{"formula": "RbUO3Cl", "sg": "P21/m", "xc": "r²SCAN", "frequency of the strongest IR mode [cm⁻¹]": 374, "intensity of the strongest IR band [km/mol]": 1269, "total integrated IR intensity [km/mol]": 3522, "maximum polar-mode LO frequency ωLO [cm⁻¹]": 910}
{"formula": "Mg₃ZnSe₄", "sg": "P-43m, cubic", "xc": "r²SCAN+rVV10 and r²SCAN", "frequency of the strongest IR mode [cm⁻¹]": 279, "intensity of the strongest IR band [km/mol]": 1368, "total integrated IR intensity [km/mol]": 2056, "maximum polar-mode LO frequency ωLO [cm⁻¹]": 343}
{"formula": "Sr3La(CN2)2F5", "sg": "Cm", "xc": "r²SCAN", "frequency of the strongest IR mode [cm⁻¹]": 2054, "intensity of the strongest IR band [km/mol]": 4421, "total integrated IR intensity [km/mol]": 9859, "maximum polar-mode LO frequency ωLO [cm⁻¹]": 2127}
{"formula": "FeC₄O₄·2H₂O", "sg": "R-3, rhombohedral", "xc": "r²SCAN+U+rVV10 and HSE06", "frequency of the strongest IR mode [cm⁻¹]": 1551, "intensity of the strongest IR band [km/mol]": 4288, "total integrated IR intensity [km/mol]": 15684, "maximum polar-mode LO frequency ωLO [cm⁻¹]": 3419}
{"formula": "SrAg₂SiSe₂S₂", "sg": "C2, monoclinic", "xc": "r²SCAN", "frequency of the strongest IR mode [cm⁻¹]": 473, "intensity of the strongest IR band [km/mol]": 521, "total integrated IR intensity [km/mol]": 2176, "maximum polar-mode LO frequency ωLO [cm⁻¹]": 532}
{"formula": "BaSiAs₂", "sg": "I-42d, tetragonal", "xc": "r²SCAN+rVV10 and r²SCAN", "frequency of the strongest IR mode [cm⁻¹]": 387, "intensity of the strongest IR band [km/mol]": 463, "total integrated IR intensity [km/mol]": 1336, "maximum polar-mode LO frequency ωLO [cm⁻¹]": 408}
{"formula": "La₂GeMoO₈", "sg": "I-4, tetragonal", "xc": "r²SCAN", "frequency of the strongest IR mode [cm⁻¹]": 780, "intensity of the strongest IR band [km/mol]": 3445, "total integrated IR intensity [km/mol]": 11005, "maximum polar-mode LO frequency ωLO [cm⁻¹]": 884}
{"formula": "SrCaNiWO₆", "sg": "Pc, monoclinic", "xc": "r²SCAN+U and HSE06", "frequency of the strongest IR mode [cm⁻¹]": 594, "intensity of the strongest IR band [km/mol]": 1239, "total integrated IR intensity [km/mol]": 10192, "maximum polar-mode LO frequency ωLO [cm⁻¹]": 837}
{"formula": "Li2CdSnS4", "sg": "Pmn21", "xc": "r²SCAN", "frequency of the strongest IR mode [cm⁻¹]": 350, "intensity of the strongest IR band [km/mol]": 417, "total integrated IR intensity [km/mol]": 2535, "maximum polar-mode LO frequency ωLO [cm⁻¹]": 418}
{"formula": "BaAl2Si2O8", "sg": "P21/c", "xc": "r²SCAN", "frequency of the strongest IR mode [cm⁻¹]": 953, "intensity of the strongest IR band [km/mol]": 1204, "total integrated IR intensity [km/mol]": 8586, "maximum polar-mode LO frequency ωLO [cm⁻¹]": 1129}
{"formula": "AgBC4N4", "sg": "P-43m", "xc": "r²SCAN", "frequency of the strongest IR mode [cm⁻¹]": 957, "intensity of the strongest IR band [km/mol]": 446, "total integrated IR intensity [km/mol]": 566, "maximum polar-mode LO frequency ωLO [cm⁻¹]": 2314}
{"formula": "Ba₆Nb₂O₁₁", "sg": "P1, triclinic", "xc": "r²SCAN", "frequency of the strongest IR mode [cm⁻¹]": 547, "intensity of the strongest IR band [km/mol]": 1365, "total integrated IR intensity [km/mol]": 18679, "maximum polar-mode LO frequency ωLO [cm⁻¹]": 756}
{"formula": "triclinic Gd₂Si₂O₇", "xc": "r²SCAN and HSE06", "frequency of the strongest IR mode [cm⁻¹]": 840, "intensity of the strongest IR band [km/mol]": 652, "total integrated IR intensity [km/mol]": 8836, "maximum polar-mode LO frequency ωLO [cm⁻¹]": 1080}
{"formula": "orthorhombic CsCaI₃", "sg": "Pnma, orthorhombic", "xc": "r²SCAN+rVV10 and r²SCAN", "frequency of the strongest IR mode [cm⁻¹]": 169, "intensity of the strongest IR band [km/mol]": 178, "total integrated IR intensity [km/mol]": 615, "maximum polar-mode LO frequency ωLO [cm⁻¹]": 204}
{"formula": "V₂O₅", "sg": "P2₁/c, monoclinic", "xc": "r²SCAN+rVV10 and r²SCAN", "frequency of the strongest IR mode [cm⁻¹]": 717, "intensity of the strongest IR band [km/mol]": 3257, "total integrated IR intensity [km/mol]": 13029, "maximum polar-mode LO frequency ωLO [cm⁻¹]": 1039}
{"formula": "InTaO₄", "sg": "Pnc2, orthorhombic", "xc": "r²SCAN", "frequency of the strongest IR mode [cm⁻¹]": 520, "intensity of the strongest IR band [km/mol]": 1305, "total integrated IR intensity [km/mol]": 6802, "maximum polar-mode LO frequency ωLO [cm⁻¹]": 786}
{"formula": "Ag₂ZnNiF₆", "sg": "P-1, triclinic", "xc": "r²SCAN+U and HSE06", "frequency of the strongest IR mode [cm⁻¹]": 188, "intensity of the strongest IR band [km/mol]": 304, "total integrated IR intensity [km/mol]": 2064, "maximum polar-mode LO frequency ωLO [cm⁻¹]": 503}
{"formula": "Pb₄ZrTi₃O₁₂", "sg": "I4mm, tetragonal", "xc": "r²SCAN", "frequency of the strongest IR mode [cm⁻¹]": 207, "intensity of the strongest IR band [km/mol]": 9403, "total integrated IR intensity [km/mol]": 29438, "maximum polar-mode LO frequency ωLO [cm⁻¹]": 835}
{"formula": "nitratine (NaNO₃)", "sg": "R-3c, rhombohedral", "xc": "r²SCAN", "frequency of the strongest IR mode [cm⁻¹]": 1377, "intensity of the strongest IR band [km/mol]": 1807, "total integrated IR intensity [km/mol]": 2075, "maximum polar-mode LO frequency ωLO [cm⁻¹]": 1487}
{"formula": "KF·2H₂O", "sg": "Pmc2₁, orthorhombic", "xc": "r²SCAN+rVV10 and r²SCAN", "frequency of the strongest IR mode [cm⁻¹]": 3471, "intensity of the strongest IR band [km/mol]": 1459, "total integrated IR intensity [km/mol]": 5063, "maximum polar-mode LO frequency ωLO [cm⁻¹]": 3601}
{"formula": "monoclinic ZnAs₂", "xc": "r²SCAN", "frequency of the strongest IR mode [cm⁻¹]": 173, "intensity of the strongest IR band [km/mol]": 38.3, "total integrated IR intensity [km/mol]": 190, "maximum polar-mode LO frequency ωLO [cm⁻¹]": 271}
{"formula": "V(PO₄)F", "sg": "C2/c, monoclinic", "xc": "r²SCAN+U and HSE06", "frequency of the strongest IR mode [cm⁻¹]": 905, "intensity of the strongest IR band [km/mol]": 3106, "total integrated IR intensity [km/mol]": 11747, "maximum polar-mode LO frequency ωLO [cm⁻¹]": 1200}
{"formula": "CaSi6N8", "sg": "Imm2", "xc": "r²SCAN", "frequency of the strongest IR mode [cm⁻¹]": 875, "intensity of the strongest IR band [km/mol]": 4777, "total integrated IR intensity [km/mol]": 18405, "maximum polar-mode LO frequency ωLO [cm⁻¹]": 1164}
{"formula": "La₂Se₂S", "sg": "Cmc2₁, orthorhombic", "xc": "r²SCAN+rVV10 and r²SCAN", "frequency of the strongest IR mode [cm⁻¹]": 156, "intensity of the strongest IR band [km/mol]": 371, "total integrated IR intensity [km/mol]": 1980, "maximum polar-mode LO frequency ωLO [cm⁻¹]": 310}